RPBE//rev-vdW-DF2 run on C-covered NbSi2(10-12) surface with Si termination (atomic C adlayer), 1.53 nm² cell (remark: not checked against measurements; the surface itself rearranges; at best metastable in rev-vdW-DF2) finished: E_f per adsorbate at 5.9 nm⁻² (average, referenced to CH4(g) and H2(g)) = 2.46 eV, E_f per adsorbate at 8.5 nm⁻² (average, referenced to CH4(g) and H2(g)) = 2.53 eV
LAK on r2SCAN geometries run on amorphous multicomponent oxide with In, Ga and Zn cations in a mole ratio of 2:2:1, Ga atom (bonded to 5 O; 4.00 Å from the defect) at interstitial H (charge +1; as a hydroxyl; nearest metals Zn at 2.4 Å, In at 2.4 Å, Zn at 2.6 Å, Ga at 2.7 Å and Zn at 2.9 Å) (remark: such values missed their lab check; a learned potential made the glass) finished: C_Q(⁷¹Ga) = 8.6 MHz
r2SCAN run on diamond cubic silicon, Ag_Si–H_i center, net spin 1 μB at charge -1 and 0 μB at charge -2 (remark: one charge would lose its carrier to a band; this level is far from its measurements) finished: mass-weighted displacement ΔQ between charge states -1 and -2 = 1.37 amu^½ Å, largest atomic displacement between the -1 and -2 charge states = 0.08 Å
ωB97M-V/C-PCM//B3LYP-D4 run on reaction of SiH(NH2)3 with H2O in water to give Si(OH)(NH2)3 and H2, undissociated molecules at 1 mol/L in pure water, no explicit solvent (remark: checked against only a few measurements) finished: G(products) − G(reactants) at 25 °C = -95.7 kJ mol⁻¹
rev-vdW-DF2 on r2SCAN+rVV10 geometries run on methylated silica glass (SiCOH) with three Si atoms per methyl group (simulation cell Si30C10O55H30), one CO molecule, at one cell's lowest site, centred 3.27 Å from the nearest atom of the undisturbed glass, closest contact O to H 2.89 Å (remark: not checked against measurements; the glass is a bond-switching model; a lower site may be missing) finished: E(host + dissolved gas) − E(host) − E(free gas) = -0.30 eV
r2SCAN on r2SCAN+rVV10 geometries run on non-crystalline Al2O3 carrying 7.2 fluorine atoms per nm² of surface, intact adsorbed SiMe3Cl, coverage 0.90 per nm² (remark: one small patch, and a learned potential made the glass; the surface is metastable, as it has a lower form) finished: E_vac(with adsorbate) − E_vac(without adsorbate) = -1.15 eV
LAK on r2SCAN geometries run on amorphous multicomponent oxide with In, Ga and Zn cations in a mole ratio of 2:1:3, O atom (neighbours Ga at 1.90 Å (which has 4 O), Zn at 2.00 Å (4 O), Zn at 2.10 Å (4 O), In at 2.20 Å (3 O); 3.19 Å from the defect) at an O vacancy (charge +1; the missing O was bonded to 2 In and 2 Zn; nearest metals In at 1.9 Å, Zn at 2.1 Å, In at 2.4 Å, Zn at 2.5 Å and Zn at 3.5 Å) (remark: a learned potential made the glass; this form is never the stable one in HSE06) finished: s-orbital spin population in the atom's PAW sphere = 0.005 electrons, p-orbital spin population in the atom's PAW sphere = 0.050 electrons
PBEsol run on self-diffusion along a symmetrical (20-21)[1-210] tilt grain boundary in hexagonal close-packed ruthenium (remark: the same calculation in r2SCAN missed its lab check; may depend on the cell's width) finished: activation energy in the easiest direction minus the bulk value = -2.40 eV
r2SCAN+rVV10 run on ZrCp(NMe2)3 adsorbed on amorphous Si3N4 with 4.3 NH2 and 4.3 NH per nm², coverage 0.86 per nm², intact (remark: partly dissociated, with a bond stretched by over 18%; one small patch, and a learned potential made the glass; the surface is metastable, as it has a lower form; a bond of the surface opens) finished: Bader net charge on the adsorbed molecule or its fragments = -0.04 e, adsorption-induced change in vacuum level, ΔE_vac = -0.51 eV
r2SCAN+rVV10 run on polar orthorhombic (Pca21) HfO2 with Si on 6.25% of the cation sites, clamped to the polar phase's (111) plane at +2% biaxial strain, in its own lowest orientation, one quasi-random Hf30Si2O64 cell (remark: not checked against measurements; the polar phase is strongly distorted; the best-oriented polar phase is strongly distorted) finished: energy difference from the polar Pca2_1 film, E − E_film(Pca2_1) = 0.0 meV per formula unit
LAK on r2SCAN geometries run on a-GaZnO (Ga:Zn = 1:2), Zn atom (neighbours O at 1.92, 1.94, 2.03 and 2.14 Å; H at 1.83 Å; nearest metal Zn at 2.79 Å; 1.83 Å from the defect) at interstitial H (charge 0; as H on metal; nearest metals Zn at 1.7 Å, Zn at 1.8 Å, Zn at 1.9 Å, Zn at 2.8 Å and Zn at 3.5 Å) (remark: a learned potential made the glass; the structure isn't a minimum in HSE06; the isotropic part lacks core polarization; this form is never the stable one in HSE06) finished: contact hyperfine coupling to the Zn-67 nucleus = -6.9 MHz, smallest-magnitude principal value of the ⁶⁷Zn hyperfine tensor = 1.7 MHz, intermediate-magnitude ⁶⁷Zn A-tensor principal component = -7.9 MHz, ⁶⁷Zn hyperfine principal value (largest in magnitude) = -14.6 MHz
RPBE ΔSCF on r2SCAN+rVV10 geometries run on Mo(110) (clean surface), Mo atom (in MoO2; bonded to 2 O, and to 4 Mo of the surface) of the adsorbed product of the step MoO2Cl* → MoO2* + Cl* (earlier: MoO2Cl2 dissociates at its bond to Cl), coverage 0.89 per nm² (remark: its lab check passed, but had no case like this; the product may have lower forms; less sure for a transition metal in a compound) finished: Mo 3d5/2 core-level binding energy (CLBE, Fermi-level reference, aligned to one measured peak) = 227.89 eV, binding energy offset of the molybdenum 3d5/2 photoemission peak from the substrate's own peak = 0.00 eV